Computed values

[r2SCAN+rVV10] bare TiN(100), reaction [C6H6N]* + Mo(CO)6 → [C6H6N]Mo(CO)5* + CO at a full inhibitor layer of aniline (bound by aniline → C6H6N* + ½ H2; 4.5 per nm²), less one molecule per cell,, 1.78 nm² cell: d(Mo–N) of the reacting pair at the TS = 2.84 angstrom, d(Mo–C) of the reacting pair at the TS = 2.80 angstrom
[rev-vdW-DF2//r2SCAN+rVV10] m-HfO2(-111) with surface hydroxyls present as bridging OH (2.3 nm⁻²) and terminal OH (2.3 nm⁻²), MoCl5 adsorbed, supercell area of 1.31 nm² (remark: not checked against measurements; includes a rearrangement of the surface): molecular adsorption energy, E(surface + molecule) − E(surface) − E(molecule) = -2.77 eV
[transition-state theory on optB88-vdW//r2SCAN+rVV10] clean Ru(0001), reaction [C4H9S]* + Ru(acac)3 → acac* + [C4H9S]Ru(acac)2 (Ru(acac)3 = tris(acetylacetonato)ruthenium) at a full inhibitor layer of butanethiol (bound by BuSH → C4H9S* + ½ H2; 5.7 per nm²), cell footprint 1.57 nm², gas pressure set to 10 Pa (remark: not checked against measurements; a surface atom is drawn up, over an unknown barrier; an inhibitor lifts off the surface, over an unknown barrier; from a constrained structure, not a true saddle; includes a rearrangement of the surface; its electronic state is in doubt; the final products' energy is unknown; the top may be a constrained point on the way into the layer; with estimated vibrations): log10 of the net rate per site in s⁻¹ at 150 °C, ignoring competing reactions = -78.5, log10 of the net rate per site in s⁻¹ at 250 °C, ignoring competing reactions = -64.9, log10 of the net rate per site in s⁻¹ at 350 °C, ignoring competing reactions = -55.6
[r2SCAN+rVV10] clean W(110), SiH2I2 adsorbed on a full inhibitor layer of aniline (bound by aniline → C6H6N* + ½ H2; 2.7 per nm²), less one molecule per cell,, supercell area of 1.48 nm²: d(H_ads–W_surf), shortest = 1.84 angstrom, d(Si_ads–W_surf), shortest = 2.44 angstrom, z-position of the precursor Si relative to the top heavy atom of the undisturbed layer = -0.4 angstrom, net charge of the adsorbed molecule by Bader charge analysis = -1.07 e
[transition-state theory on rev-vdW-DF2//r2SCAN+rVV10] bare Mo(110), reaction Mo(PhEt)2 → Mo(PhEt)* + PhEt* (Mo(PhEt)2 = bis(ethylbenzene)molybdenum) at a full inhibitor layer of acetylacetone (enol) (bound by Hacac → C5H7O2* + ½ H2; 3.3 per nm²), less one molecule per cell,, 1.54 nm² cell, gas at 10 Pa (remark: not checked against measurements; a by-product's leaving isn't counted; a spectator ligand has slipped on or left its metal; from a constrained structure, not a true saddle; other bonds change too; the top may be a constrained point on the way into the layer; with estimated vibrations): log10 of the net rate per site in s⁻¹ at 150 °C, ignoring competing reactions = -27.3, log10 of the net rate per site in s⁻¹ at 250 °C, ignoring competing reactions = -22.3, log10 of the net rate per site in s⁻¹ at 350 °C, ignoring competing reactions = -18.8
[optB88-vdW//r2SCAN+rVV10] clean Cu(111), reaction HfCl4 → HfCl3* + Cl* at a full inhibitor layer of phenol (bound by phenol → C6H5O* + ½ H2; 4.7 per nm²), less one molecule per cell,, supercell area of 1.48 nm² (remark: not checked against measurements; from a constrained structure, not a true saddle; the inhibitors move aside, over an unknown barrier): apparent barrier (transition state vs. separated reactants) = 0.02 eV, E_a from the adsorbed state = 0.67 eV, TS energy on the inhibited surface relative to that on the uninhibited surface, each at its best site = 0.72 eV
[ωB97M-V//r2SCAN+rVV10] (NH2 + H)/Si(100)-(2×1) (1 NH2 and 1 H per dimer, all NH2 on the same side of the row), reaction [C4H9S]* + HfCl4 → Cl* + [C4H9S]HfCl3 at a full inhibitor layer of butanethiol (bound by BuSH + NH2* → C4H9S* + NH3; 3.4 per nm²), supercell area of 1.18 nm² (remark: not checked against measurements): reaction energy from the separated reactants to the adsorbed products = -0.19 eV
[optB88-vdW//r2SCAN+rVV10] (101) surface of α-cristobalite SiO2 with 4.9 Si–H bonds per nm², reaction Si-H* + Mo(PhEt)2 → Si-Mo(PhEt)(PhEt·H)* (Mo(PhEt)2 = bis(ethylbenzene)molybdenum), supercell area of 1.63 nm² (remark: r2SCAN+rVV10 missed its lab check on barriers; a lower path may exist; the saddle may be that of another motion): E_a from the adsorbed state = 1.70 eV, apparent barrier (transition state vs. separated reactants) = 0.88 eV
[RPBE//r2SCAN+rVV10] clean Pt(111), reaction MoO2(acac)2 → MoO(acac)2* + O* (MoO2(acac)2 = bis(acetylacetonato)dioxomolybdenum), supercell area of 1.67 nm² (remark: r2SCAN+rVV10 missed its lab check on barriers; a higher saddle may lie on the way; an unconfirmed saddle; its electronic state is in doubt): E_a from the adsorbed state = 0.31 eV, apparent barrier (transition state vs. separated reactants) = 2.24 eV
[ωB97M-V//r2SCAN+rVV10] hydroxylated monoclinic ZrO2(-111), with 4.5 bridging OH per nm², carrying the product of O-H* + MoOF4 → O-MoOF3* + HF, H2 adsorbed, 1.33 nm² cell (remark: not checked against measurements; includes a rearrangement of the surface): molecular adsorption energy, E(surface + molecule) − E(surface) − E(molecule) = -0.11 eV
[transition-state theory on r2SCAN+rVV10] bare cubic TaN(100), distorted, reaction [C6H6N]* + HfCl4 → Cl* + [C6H6N]HfCl3* at a full inhibitor layer of aniline (bound by aniline → C6H6N* + ½ H2; 3.9 per nm²), cell footprint 1.54 nm², gas pressure set to 10 Pa (remark: not checked against measurements; from a constrained structure, not a true saddle; its electronic state is in doubt; the constraint may raise the top; the ideal slab's distortion is peculiar to this cell; the top lies beyond the product, and no barrier on the way was located; with estimated vibrations): log10 of the prefactor of the reaction from the adsorbed state in s⁻¹ at 250 °C = 13.1
[HSE06-D3(BJ)//r2SCAN+rVV10] amorphous Si3N4, surface groups: 4.3 NH2/nm² + 4.3 NH/nm², tris(acetylacetonato)iridium adsorbed, supercell area of 2.33 nm² (remark: not checked against measurements; one patch of a glass that a learned potential made; the slab has a lower form): molecular adsorption energy, E(surface + molecule) − E(surface) − E(molecule) = -1.24 eV
[transition-state theory on optB88-vdW//r2SCAN+rVV10] native-oxide model for ruthenium consisting of a disordered RuO2 layer on Ru(0001) with 3.8 OH per square nanometre, reaction Ru(EtCp)2 → C14H17Ru* + H* (by C-H scission; Ru(EtCp)2 = bis(ethylcyclopentadienyl)ruthenium) at a full inhibitor layer of bis(dimethylamino)dimethylsilane (bound by SiMe2(NMe2)2 + H* → SiC4H12N* + C2H7N; 1.9 per nm²), less one molecule per cell,, cell footprint 1.57 nm², gas pressure set to 10 Pa (remark: not checked against measurements; an unconfirmed saddle; its electronic state is in doubt; one patch of a glass that a learned potential made; with estimated vibrations): log10 k_fwd (k_fwd in s⁻¹, adsorbed reactant) at 250 °C = 1.2
[optB88-vdW//r2SCAN+rVV10] a-Al2O3 (7.2 OH/nm²), reaction C11H19O2* + H2 → Hthd + H* at a full inhibitor layer of 2,2,6,6-tetramethyl-3,5-heptanedione (enol) (bound by Hthd + OH* → C11H19O2* + H2O; 1.8 per nm²), supercell area of 1.11 nm² (remark: r2SCAN+rVV10 missed its lab check on layers' densities and losses; a higher saddle may lie on the way; crowded by its periodic images; one patch of a glass that a learned potential made; the slab has a lower form): E_a from the adsorbed state = 2.01 eV, apparent barrier (transition state vs. separated reactants) = 1.86 eV
[rev-vdW-DF2//r2SCAN+rVV10] clean Co(0001), (1-ethyl-1,4-cyclohexadiene)(ethylbenzene)ruthenium adsorbed, supercell area of 1.47 nm² (remark: this method missed its lab check on desorption; the adsorbed molecule has a nearly broken bond): molecular adsorption energy, E(surface + molecule) − E(surface) − E(molecule) = -1.89 eV
[r2SCAN+rVV10] bare β-Mo2N(001), MoCl5 adsorbed, supercell area of 1.44 nm² (remark: not checked against measurements; r2SCAN+rVV10's magnetism here may be an artefact; the slab has a lower form): molecular adsorption energy, E(surface + molecule) − E(surface) − E(molecule) = -7.24 eV
[r2SCAN+rVV10] hydroxylated rutile SnO2(110), with 4.7 terminal OH and 4.7 bridging OH per nm², reaction O-H* + MoOCl4 → O-MoOCl3* + HCl, supercell area of 1.29 nm² (remark: not checked against measurements; other bonds change too; sensitive to the slab's thickness): reaction energy from the separated reactants to the adsorbed products = -0.66 eV, ΔE_r for non-interacting reactants going to non-interacting products = -0.18 eV, energy of desorption of the volatile product = 0.48 eV
[r2SCAN+rVV10] clean Rh(111), reaction Ru(EtCp)2 → Ru(EtCp)* + EtCp* (Ru(EtCp)2 = bis(ethylcyclopentadienyl)ruthenium) at a full inhibitor layer of butanethiol (bound by BuSH → C4H9S* + ½ H2; 7.0 per nm²), less one molecule per cell,, supercell area of 0.99 nm² (remark: not checked against measurements; a surface atom is drawn up, over an unknown barrier; from a constrained structure, not a true saddle; r2SCAN+rVV10's magnetism here may be an artefact; the reference layer relaxed to a lower form): apparent barrier (transition state vs. separated reactants) = 5.03 eV, E_a from the adsorbed state = 5.75 eV, TS energy on the inhibited surface relative to that on the uninhibited surface, each at its best site = 7.53 eV
[transition-state theory on r2SCAN+rVV10] Si0.5Ge0.5(100)(2×1) at 1 ML H coverage (one H on each dimer atom), MoF6 adsorbed, supercell area of 1.22 nm² (remark: not checked against measurements; an electron probably moves on adsorption; one random arrangement of the alloy): Arrhenius activation energy of molecular desorption at 250 °C = 0.52 eV, log10 of the prefactor of molecular desorption in s⁻¹ at 250 °C = 14.8, common logarithm of k_des in s⁻¹ for the molecularly adsorbed species leaving intact at 150 °C = 8.6, common logarithm of k_des in s⁻¹ for the molecularly adsorbed species leaving intact at 250 °C = 9.8, common logarithm of k_des in s⁻¹ for the molecularly adsorbed species leaving intact at 350 °C = 10.6, common logarithm of k_des in s⁻¹ for the molecularly adsorbed species leaving intact at 450 °C = 11.2
[rev-vdW-DF2//r2SCAN+rVV10] native oxide of tungsten, modeled as amorphous WO3 with 4.1 OH per nm², reaction MoCl5 → MoCl4* + Cl* at a full inhibitor layer of 3-hexyne (bound by hexyne + H* → C6H11*; 2.7 per nm²), supercell area of 1.46 nm² (remark: not checked against measurements; one patch of a glass that a learned potential made): reaction energy from the separated reactants to the adsorbed products = -0.73 eV
[r2SCAN+rVV10] hexagonal-phase La2O3(0001) hydroxylated to 10.0 OH groups/nm², reaction O-H* + HfCl4 → O-HfCl3* + HCl at a full inhibitor layer of aniline (bound by aniline + OH* → C6H6N* + H2O; 3.3 per nm²), less one molecule per cell,, supercell area of 1.20 nm² (remark: not checked against measurements; the slab has a lower form; the surface has many forms, and lower ones may exist): ΔE_r for non-interacting reactants going to non-interacting products = -1.47 eV